Calculated properties

HSE12 gives ordered Cd0.5Hg0.5S (C2, #5) (+2.4% biaxial strain parallel to (010)) a calculated smallest direct gap of 1.973 eV.